Calculated properties

vdW-DF-cx predicts that delafossite CuScO$_2$ in No. 166 has a shear modulus (Hill average) of 45.68 GPa, a Young's modulus (Hill average) of 124.0 GPa, an elastic constant C11 of 214.0 GPa, an elastic constant C12 of 69.92 GPa and an elastic constant C13 of 103.1 GPa. rev-vdW-DF2 gives PdNa$_2$Br$_6$ in No. 148 a shear modulus (Hill average) of 8.39 GPa, a Young's modulus (Hill average) of 21.71 GPa, an elastic constant C11 of 33.51 GPa, an elastic constant C12 of 13.43 GPa and an elastic constant C13 of 11.88 GPa. MACE-MPA-0 (machine-learned potential) predicts that LaY$_4$Sb$_5$ in No. 87 has a shear modulus (Hill average) of 33.76 GPa, a Young's modulus (Hill average) of 84.42 GPa, an elastic constant C11 of 122.3 GPa, an elastic constant C12 of 30.07 GPa, an elastic constant C13 of 16.92 GPa and an elastic constant C33 of 134.4 GPa. PBEsol gives MgHg3S2Se2 in R3m (on the lattice of MgCd3S2Se2) a shear modulus (Hill average) of 14.07 GPa, a Young's modulus (Hill average) of 39.11 GPa, an elastic constant C11 of 83.51 GPa, an elastic constant C12 of 49.74 GPa, an elastic constant C13 of 44.74 GPa and an elastic constant C33 of 88.23 GPa. MACE-MPA-0+D3(BJ) (machine-learned potential) predicts that InZnAgSe$_3$ in No. 8 has a shear modulus (Hill average) of 13.03 GPa, a Young's modulus (Hill average) of 36.10 GPa, a Poisson's ratio (Hill average) of 0.386, a longitudinal speed of sound in a polycrystal of 3.540 km/s, a transverse speed of sound in a polycrystal of 1.527 km/s and an elastic Debye temperature of 173.3 K. MACE-MPA-0 (machine-learned potential) gives manganese monosilicide (MnSi) in No. 198 (on the lattice of WSi) a shear modulus (Hill average) of 63.77 GPa, a Young's modulus (Hill average) of 108.7 GPa, an elastic constant C11 of 99.92 GPa, an elastic constant C12 of -8.00 GPa, an elastic constant C44 of 71.30 GPa and a Poisson's ratio (Hill average) of -0.148. SevenNet-l3i5 (machine-learned potential) gives VAg$_3$S$_3$Te in No. 160 a shear modulus (Hill average) of 6.03 GPa, a Young's modulus (Hill average) of 16.66 GPa, an elastic constant C11 of 37.93 GPa, an elastic constant C12 of 22.95 GPa, an elastic constant C13 of 18.06 GPa and an elastic constant C33 of 24.62 GPa. PET-OMat-S (machine-learned potential) gives Zn$_4$Pd$_3$CoSr$_2$ in No. 115 a shear modulus (Hill average) of 19.12 GPa, a Young's modulus (Hill average) of 52.57 GPa, an elastic constant C11 of 98.54 GPa, an elastic constant C12 of 43.76 GPa, an elastic constant C13 of 64.22 GPa and an elastic constant C33 of 92.16 GPa. PET-OMat-S (machine-learned potential) gives Ge$_3$Si$_4$C$_3$ in No. 160 a shear modulus (Hill average) of 59.18 GPa, a Young's modulus (Hill average) of 149.8 GPa, an elastic constant C11 of 169.8 GPa, an elastic constant C12 of 43.40 GPa, an elastic constant C13 of 77.98 GPa and an elastic constant C33 of 258.9 GPa. SevenNet-0 (machine-learned potential) gives Al$_4$AgCu$_3$O$_8$ in No. 166 a shear modulus (Hill average) of 64.89 GPa, a Young's modulus (Hill average) of 171.8 GPa, an elastic constant C11 of 254.6 GPa, an elastic constant C12 of 77.86 GPa, an elastic constant C13 of 89.05 GPa and an elastic constant C33 of 518.1 GPa. PET-OMat-S (machine-learned potential) gives MoTa$_5$Si$_4$ in No. 83 a shear modulus (Hill average) of 117.1 GPa, a Young's modulus (Hill average) of 295.7 GPa, an elastic constant C11 of 358.3 GPa, an elastic constant C12 of 139.4 GPa, an elastic constant C13 of 142.4 GPa and an elastic constant C33 of 307.4 GPa. PBEsol predicts that Ni$_9$Rh$_2$Cr in No. 123 has a shear modulus (Hill average) of 106.5 GPa, a Young's modulus (Hill average) of 277.9 GPa, an elastic constant C11 of 324.2 GPa, an elastic constant C12 of 197.1 GPa, an elastic constant C13 of 192.0 GPa and an elastic constant C33 of 320.3 GPa. r2SCAN gives rubidium chloride (RbCl) in No. 225 (on the lattice of KCl) a shear modulus (Hill average) of 9.78 GPa, a Young's modulus (Hill average) of 26.76 GPa, an elastic constant C11 of 83.70 GPa, an elastic constant C12 of 8.81 GPa and an elastic constant C44 of 2.08 GPa. Experimentally, unstrained RbCl (Fm-3m) has a Young's modulus of 19 GPa (polycrystal, 298 K) and a C44 of 4.84 GPa (210 K). Experimentally, unstrained RbCl (NaCl structure, Fm-3m) has a C11 of 36.34 GPa (single crystal, 298 K, adiabatic, ultrasonic). Experimentally, unstrained RbCl (cubic, Fm-3m) has a C12 of 6.12 GPa (single crystal, 300 K). Experimentally, unstrained RbCl (rock salt, Fm-3m) has a shear modulus of 7.75 GPa (298 K, Hill average of single-crystal elastic constants, ultrasonic pulse). MACE-MPA-0+D3(BJ) (machine-learned potential) predicts that Hf$_3$SSe$_5$ in No. 157 has a shear modulus (Hill average) of 27.47 GPa, a Young's modulus (Hill average) of 65.52 GPa, an elastic constant C11 of 120.5 GPa, an elastic constant C12 of 16.53 GPa, an elastic constant C13 of 8.96 GPa and an elastic constant C33 of 45.38 GPa. r2SCAN gives Rb$_2$Si$_3$Te$_5$ in No. 12 a shear modulus (Hill average) of 7.23 GPa, a Young's modulus (Hill average) of 19.39 GPa, a Poisson's ratio (Hill average) of 0.341, a longitudinal speed of sound in a polycrystal of 2.666 km/s, a transverse speed of sound in a polycrystal of 1.310 km/s and an elastic Debye temperature of 133.6 K. PET-MAD-S 1.6 (machine-learned potential) predicts that ordered AgAl$_{0.5}$Ga$_{0.5}$S$_{0.5}$Se$_{1.5}$ in No. 1 has a shear modulus (Hill average) of 16.11 GPa, a Young's modulus (Hill average) of 43.33 GPa, a Poisson's ratio (Hill average) of 0.345, a longitudinal speed of sound in a polycrystal of 3.660 km/s, a transverse speed of sound in a polycrystal of 1.780 km/s and an elastic Debye temperature of 207.2 K. PET-MAD-S 1.6 (machine-learned potential) predicts that PdCaAs in No. 187 has a shear modulus (Hill average) of 22.85 GPa, a Young's modulus (Hill average) of 61.05 GPa, an elastic constant C11 of 136.1 GPa, an elastic constant C12 of 96.54 GPa, an elastic constant C13 of 44.12 GPa and an elastic constant C33 of 47.51 GPa. PBEsol gives InNiTlF$_6$ in No. 149 (on the lattice of TlNiGaF6) a shear modulus (Hill average) of 11.48 GPa, a Young's modulus (Hill average) of 32.13 GPa, an elastic constant C11 of 78.49 GPa, an elastic constant C12 of 55.74 GPa, an elastic constant C13 of 44.19 GPa and an elastic constant C33 of 54.52 GPa. SevenNet-l3i5 (machine-learned potential) gives manganese germanium nitride (MnGeN$_2$) in No. 194 a shear modulus (Hill average) of 50.67 GPa, a Young's modulus (Hill average) of 131.8 GPa, an elastic constant C11 of 136.2 GPa, an elastic constant C12 of 71.01 GPa, an elastic constant C13 of 90.38 GPa and an elastic constant C33 of 281.3 GPa. MACE-MPA-0 (machine-learned potential) predicts that Sn$_3$Pd$_2$RhY$_2$La in No. 38 has a shear modulus (Hill average) of 35.13 GPa, a Young's modulus (Hill average) of 92.98 GPa, a Poisson's ratio (Hill average) of 0.323, a longitudinal speed of sound in a polycrystal of 4.103 km/s, a transverse speed of sound in a polycrystal of 2.096 km/s and an elastic Debye temperature of 246.5 K. SevenNet-0 (machine-learned potential) gives TaMg$_2$S$_3$ in No. 164 a shear modulus (Hill average) of 31.13 GPa, a Young's modulus (Hill average) of 85.88 GPa, an elastic constant C11 of 163.6 GPa, an elastic constant C12 of 101.1 GPa, an elastic constant C13 of 96.18 GPa and an elastic constant C33 of 156.4 GPa. rVV10 predicts that V5WFe4 in P4/mmm has a shear modulus (Hill average) of 69.97 GPa, a Young's modulus (Hill average) of 189.0 GPa, an elastic constant C11 of 306.7 GPa, an elastic constant C12 of 175.9 GPa, an elastic constant C13 of 153.0 GPa and an elastic constant C33 of 315.6 GPa. PET-OMat-S (machine-learned potential) predicts that Pd$_3$Co$_3$Fe in No. 8 has a shear modulus (Hill average) of 61.48 GPa, a Young's modulus (Hill average) of 161.7 GPa, a Poisson's ratio (Hill average) of 0.315, a longitudinal speed of sound in a polycrystal of 4.769 km/s, a transverse speed of sound in a polycrystal of 2.480 km/s and an elastic Debye temperature of 350.6 K. MACE-MPA-0 (machine-learned potential) gives Mn$_3$MoHf$_2$ in No. 166 a shear modulus (Hill average) of 60.23 GPa, a Young's modulus (Hill average) of 162.6 GPa, an elastic constant C11 of 271.8 GPa, an elastic constant C12 of 132.6 GPa, an elastic constant C13 of 133.1 GPa and an elastic constant C33 of 285.2 GPa. PET-MAD-S 1.6 (machine-learned potential) predicts that ordered NbGa$_{0.5}$Al$_{1.5}$ in No. 166 has a shear modulus (Hill average) of 93.01 GPa, a Young's modulus (Hill average) of 229.2 GPa, an elastic constant C11 of 269.2 GPa, an elastic constant C12 of 76.52 GPa, an elastic constant C13 of 81.83 GPa and an elastic constant C33 of 265.3 GPa. SevenNet-0+D3(BJ) (machine-learned potential) gives C$_6$H$_6$In$_2$F$_2$O$_4$ in No. 2 a shear modulus (Hill average) of 9.66 GPa, a Young's modulus (Hill average) of 25.45 GPa and a Poisson's ratio (Hill average) of 0.317. SevenNet-0 (machine-learned potential) gives Sn$_2$NiCo$_4$Au in No. 38 a shear modulus (Hill average) of 28.74 GPa, a Young's modulus (Hill average) of 79.88 GPa, a Poisson's ratio (Hill average) of 0.389, a longitudinal speed of sound in a polycrystal of 3.868 km/s, a transverse speed of sound in a polycrystal of 1.646 km/s and an elastic Debye temperature of 228.4 K. PET-MAD-S 1.6 (machine-learned potential) predicts that PdSi$_2$ in No. 58 has a shear modulus (Hill average) of 48.27 GPa, a Young's modulus (Hill average) of 129.4 GPa, an energy relative to the C2/m structure of -67.87 meV/atom, a Poisson's ratio (Hill average) of 0.340, a longitudinal speed of sound in a polycrystal of 5.916 km/s and a transverse speed of sound in a polycrystal of 2.911 km/s. PET-OMat-S (machine-learned potential) gives Ni$_6$PdW in No. 123 a shear modulus (Hill average) of 84.91 GPa, a Young's modulus (Hill average) of 223.7 GPa, an elastic constant C11 of 277.3 GPa, an elastic constant C12 of 167.8 GPa, an elastic constant C13 of 167.5 GPa and an elastic constant C33 of 272.4 GPa. PET-OMAD-S (machine-learned potential) predicts that ZnLiAgGeTe$_4$ in No. 82 has a shear modulus (Hill average) of 15.74 GPa, a Young's modulus (Hill average) of 41.40 GPa, an elastic constant C11 of 51.79 GPa, an elastic constant C12 of 28.57 GPa, an elastic constant C13 of 31.36 GPa and an elastic constant C33 of 49.73 GPa. MACE-MPA-0 (machine-learned potential) gives CaGe$_4$O$_9$ in No. 5 a shear modulus (Hill average) of 49.00 GPa, a Young's modulus (Hill average) of 128.3 GPa, a Poisson's ratio (Hill average) of 0.309, a longitudinal speed of sound in a polycrystal of 6.292 km/s, a transverse speed of sound in a polycrystal of 3.310 km/s and an elastic Debye temperature of 473.7 K. MACE-MPA-0 (machine-learned potential) gives Cr$_3$Ge in No. 225 a shear modulus (Hill average) of 41.71 GPa, a Young's modulus (Hill average) of 114.6 GPa, an elastic constant C11 of 193.2 GPa, an elastic constant C12 of 130.1 GPa, an elastic constant C44 of 50.31 GPa and a Poisson's ratio (Hill average) of 0.374.